First-principles data

According to DFT (r2SCAN), Ca6Ta7N14 (space group P-1) has a smallest principal plasma frequency ħω_p of 2.46 eV, a principal plasma energy ratio ħω_p,mid/ħω_p,max of 0.88, a solar absorption efficiency of a flat surface of 58 %, a visible light transmittance of a film 200 nm thick of 14 %, a −Re(ε)/Im(ε) at a wavelength of 555 nm of 0.00 and a 555 nm reflectivity of 18 %.

At the DFT (r2SCAN) level, BiO2 (space group P42/mnm) shows a smallest principal plasma frequency ħω_p of 3.62 eV, a principal plasma energy ratio ħω_p,mid/ħω_p,max of 1, a solar absorption efficiency of a flat surface of 65 %, a visible light transmittance of a film 10 nm thick of 86 %, a −Re(ε)/Im(ε) at a wavelength of 633 nm of 0.00 and a 633 nm reflectivity of 7 %.

At the DFT (r2SCAN) level, Ac4SbS3 (space group I4/mmm) shows a smallest principal plasma frequency ħω_p of 4.77 eV, a principal plasma energy ratio ħω_p,mid/ħω_p,max of 1, a solar absorption efficiency of a flat surface of 47 %, a visible light transmittance of a film 200 nm thick of 6 %, a −Re(ε)/Im(ε) at a wavelength of 555 nm of 0.00 and a 555 nm reflectivity of 10 %.

At the DFT (r2SCAN) level, Na5Mg3SbN (space group P4mm) (wavelength: 800, thickness: 10) shows a smallest principal plasma frequency ħω_p of 0.92 eV, a principal plasma energy ratio ħω_p,mid/ħω_p,max of 1, a 800 nm reflectivity of 82 %, a −Re(ε)/Im(ε) at a wavelength of 800 nm of 3.60, a perceptual lightness L* of 61 and an a* (redness/greenness) of 7.